Formula & System & Functional & Remark & Result \\
\hline
AlMe3 adsorbed on fluorinated wurtzite ZnO(10-10), with 11.9 F per nm² & molecular adsorption, coverage 0.75 nm⁻² & HSE06-D3//r2SCAN+rVV10 & not checked against measurements; counts from the monomer, though the vapour can be largely dimers; the surface is metastable, as it has a lower form; a bond of the surface opens & electronic adsorption energy ΔE_ads, exothermic negative -1.60 eV \\
isolated K⁰–Ba⁰ atom pair & state: lowest found, energy reference: free atoms & scalar-relativistic PBE0 & not checked against measurements & pair potential V(r) at r = 0.25 Å 10773.6 eV; pair potential V(r) at r = 0.3 Å 6976.5 eV; pair potential V(r) at r = 0.35 Å 4709.6 eV; pair potential V(r) at r = 0.4 Å 3317.2 eV; pair potential V(r) at r = 0.45 Å 2421.4 eV; pair potential V(r) at r = 0.5 Å 1807.8 eV \\
Pca2₁ Hf₀.₅Zr₀.₅O₂ with 25% Ce on the cation sites & 0 GPa, Hf₁₂Zr₁₂Ce₈O₆₄ quasirandom supercell, single configuration & HSE06 on r2SCAN+rVV10 geometries & not checked against measurements & calculated bandgap (counting any defect levels) 3.75 eV \\
free-standing α-Al₂O₃ in the corundum structure (R3̄c, (011̄2) slab, thickness = 8 cation layers) & indexed with a = 4.8 Å, b = 4.8 Å, c = 13.0 Å, no adsorbates & one-shot HSE06 on r2SCAN+rVV10 orbitals and geometries & not checked against measurements; the k-mesh can miss a band edge & energy from the valence band maximum to the vacuum level (average of both surfaces) 7.48 eV; electron affinity χ (two-surface average) 1.62 eV; calculated bandgap (counting any surface states) 5.85 eV \\
La interstitial in hydrogenated amorphous silicon carbonitride (a-SiCN:H, 39 at.% H) & q = +3, midgap Fermi level, mean over the most stable site in each supercell & PBEsol on r2SCAN geometries & not checked against measurements; the glass is a bond-switching model; the glass settled further in some cells & incorporation energy with respect to bulk La 2.08 eV; solution energy referenced to the isolated La atom -2.67 eV \\
the reaction CHCHCCHO* + O* → CHCHCCO* + OH* on Ir(111) & - & RPBE//rev-vdW-DF2 & - & activation barrier from reactants adsorbed at infinite separation 1.97 eV \\
gaseous InMe(NHMe) & name: methyl(methylamido)indium & ωB97M-V//ωB97X-D3(BJ) & - & In 5s weight in the excess-electron MO of the relaxed anion 35 %; In 5p weight in the excess-electron MO of the relaxed anion 30 %; C 2p weight in the excess-electron MO of the relaxed anion 18 %; contribution from outside the free atoms' occupied shells to the extra electron's orbital in the optimised anion 6 %; excess-electron orbital RMS radius (optimised anion) 2.2 angstrom \\
amorphous InGaZnO4 of low density (5.24 g/cm³) & In atom (neighbours O at 2.02, 2.04, 2.12 and 2.13 Å; nearest metal Ga at 3.17 Å; 2.48 Å from the defect) at an O vacancy (charge +2; the missing O was bonded to 1 In, 2 Ga and 1 Zn; nearest metals Ga at 1.9 Å, Ga at 2.0 Å, Zn at 2.1 Å, In at 2.5 Å and Zn at 3.7 Å) & HSE06 ΔSCF on r2SCAN geometries & not checked against measurements; a learned potential made the glass; includes a lasting rearrangement of the glass; without the cell's charged background, about 0.2 eV higher per unit of positive charge & EB(In 3d) − ⟨EB(In 3d, defect-free film)⟩ 0.63 eV \\
the reaction RhCp(CO)2(g) + 5 NH3(g) → Rh(s) + 5 HCN(g) + 2 CO(g) + 15/2 H2(g) & - & r2SCAN+rVV10//rev-vdW-DF2 & this method missed its lab check, putting depositions too far uphill & electronic energy change of the reaction, ΔE 12.63 eV; ΔrG at 200 °C, pi = 1 bar for every gas 5.32 eV; ΔrG at 300 °C, pi = 1 bar for every gas 4.18 eV; ΔrG at 400 °C, pi = 1 bar for every gas 3.03 eV \\
diffusion of the Si vacancy along the (110) twin boundary in MnP-type NiSi & - & r²SCAN & not checked against measurements & Em along [001] 0.68 eV; Em along [11̄0] 0.68 eV; minimum migration barrier over directions, relative to the bulk value -0.28 eV; migration barrier in the easiest direction minus the bulk's, plus the segregation energy -0.92 eV \\
the reaction Mo((CH3)3CN)(NH3)* → Mo((CH3)3CNH)(NH2)* on Mo/N-terminated β-Mo2N(001) & - & harmonic transition-state theory on r2SCAN+rVV10//rev-vdW-DF2 & the same calculation in rev-vdW-DF2 missed its lab check on barriers; the program warned about an electronic state & log₁₀ of the backward rate constant kb (s⁻¹) at 300 °C -5.1 \\
the reaction ScCp2Cl* + Al(CH3)3* → ScCp2* + Al(CH3)3Cl* on Al/Sc-terminated Al3Sc(111) & - & harmonic transition-state theory on r2SCAN+rVV10//rev-vdW-DF2 & the same calculation in rev-vdW-DF2 missed its lab check on barriers; an adsorbate has partly split; a lower path, on which other bonds change too, may exist; only an estimate, as no saddle converged & log10 kb (s⁻¹ per site, unit coverages) at 300 °C 10.0 \\
vacuum-separated Hf₀.₅Zr₀.₅O₂ (111) slab containing 5 cation planes and constructed from the non-centrosymmetric orthorhombic structure (space group Pca2_1) & polar along c, Hf and Zr ordered in alternate layers, positive face with 1 adsorbed H₂O minus 1 H⁺, negative face with 1 adsorbed H₂O plus 1 H⁺, all per 45 Å² & r2SCAN+rVV10 & not checked against measurements & mean length of the bonds from OH to its 2 coordinating metal ions at the positive polar termination 2.26 angstrom; mean net charge from Bader analysis of OH with 2 cation neighbours on the polarisation's positive face -0.69 e \\
zinc-blende Si₀.₅Ge₀.₅ & vacancy–fluorine complex (V_Si–Fᵢ), atomically ordered alloy, net magnetization 1 μB/cell (q = 0), 2 μB/cell (q = -1) & HISS & the same atoms are lower as another defect; the spin is unsure; such values missed their lab check & luminescence band width at 0 K for capture of an electron by the defect with charge 0 0.07 eV; emission FWHM at 0 K for hole capture in charge state -1 0.10 eV \\
amorphous Si₃N₄ with 4.3×10¹⁴ cm⁻² NH₂ and 4.3×10¹⁴ cm⁻² NH & reaction [C2H3O2]* + MoCl5 → Cl* + [C2H3O2]MoCl4 at a full inhibitor layer of acetic acid (bound by AcOH + NH2* → C2H3O2* + NH3; 4.3 per nm²), 1.16 nm² periodic slab model & r2SCAN+rVV10 & an unconfirmed saddle; one patch of a glass that a learned potential made; the slab has a lower form & Bader charge on the reacting Si atom in the transition state 3.16 e; Bader charge on the reacting O atom in the transition state -1.30 e; Bader charge on the reacting Mo atom in the transition state 2.07 e; Bader charge on the reacting Cl atom in the transition state -0.46 e \\
polar orthorhombic (Pca2_1) HfO₂, Si on 6.25% of cation sites, dopants filling adjacent cation planes in turn, planes normal to the polar phase's c axis & fully relaxed Hf₃₀Si₂O₆₄ supercell & r2SCAN+rVV10 & not checked against measurements & unit-cell parameter a 5.259 angstrom; lattice constant b 5.003 angstrom; unit-cell edge c 5.030 angstrom \\